compound  symmetry  case  method  remark  result
sulfuryl chloride  No. 43  at 2 GPa  r²SCAN+D3(BJ)  doubtful: it relaxed to a cell whose proportions differ from the given one's by over 8%  conduction-band effective mass 1.70 m_0
GaH$_{5}$Na$_{2}$  No. 123  -  N12  without LO-TO splitting  highest phonon wavenumber at q = 0 (without LO–TO splitting) 1690 1/cm
AlHf$_{2}$Zn  No. 47  -  r2SCAN  -  volume 18.2 Å^3/atom
PdScTi  No. 189  -  PBEsol  -  density of states within about 0.2 eV of the Fermi energy 0.923 states/eV per atom
BiGaGeSe  No. 156  -  rev-vdW-DF2  -  volume 28.3 Å^3/atom
CoSiTi  No. 62  at 4 GPa  r2SCAN  -  largest Si–ligand distance in the first coordination shell 2.604 Å; volume change -1.953 %
Br$_{6}$C$_{4}$  No. 166  at 4.5 GPa  HSE06+D3  -  a 9.462 Å; cell length c 8.441 Å; mass density 4.015 g/cm3; average nearest-neighbour interatomic distance 1.685 Å; average distance from the Br site to its first coordination shell 1.924 Å
Cu$_{6}$Ge  No. 166  -  AM05  doubtful: it includes the strain energy of another functional's geometry  formation energy from the elements 0.00 eV/atom